[DFT-PBEsol] TaCuAl in #74 (remark: without LO-TO splitting): top optical phonon = 515 cm⁻¹
[vdW-DF3-opt2] LiSb3O4Cl2 in Amm2: mean electron mass = 0.56 electron masses
[DFT-r2SCAN] NaLaHfO4 in P4/nmm, on the lattice of NaLaTiO4: computed smallest direct gap = 3.752 eV
[DFT (LDA)] Y4Al3GaO12 in P-1: mean electron mass = 0.60 electron masses
[DD-r2SCANH] GaAlSeS in #156, (0001) biaxial strain, ε = -1%: computed smallest direct gap = 3.443 eV
[MS2] AlBAs2 in P-4m2: volume = 18.0 Å³ per atom
[DFT-r2SCAN] SrIrCuZn in R3m, -1.5% uniaxial strain along [1-100], other dimensions held: mean distance to the nearest neighbour = 2.587 Å, shortest distance from Sr to its first shell of neighbours = 2.909 Å, longest distance from Sr to its first shell of neighbours = 3.735 Å
[DFT-r2SCAN] Ba₄Hf₃O₁₀ in #139: computed smallest direct gap = 4.273 eV
[DFT-HSE06] RbLiGeF₆ in #149, +3.6% shear deformation between [0001] and [1-100]: computed band gap = 8.71 eV
[WC] HfW2N2 in Immm: density of states within about 0.2 eV of the Fermi level = 0.374 states/eV per atom
[MACE-MPA-0 (machine-learned potential)] ZnCd₃Se₄ in #215: volume = 28.5 Å³ per atom
[OFR2] Ba2AlNbO6 in Fm-3m: volume = 12.5 Å³ per atom
[HSE06+D3(BJ)] Bi₂Sb₂SSeTe₄ in #8, +2% axial strain in the [001] direction: computed band gap = 0.70 eV
[DFT-PBEsol] Al₂CS in #122: shear modulus (Hill average) = 66.76 GPa, Young's modulus (Hill average) = 168.2 GPa, elastic constant C11 = 174.5 GPa, elastic constant C12 = 85.49 GPa, elastic constant C13 = 90.63 GPa
[DFT-r2SCAN] Mo2AsP in Pmc21: lattice constant a = 3.317 Å, lattice constant b = 6.331 Å, lattice constant c = 5.873 Å, density = 8.017 g/cm³, mean distance to the nearest neighbour = 2.482 Å
[DFT-PBEsol] ZrNb₅N₆ in #155: density of states within about 0.4 eV of the Fermi level = 0.304 states/eV per atom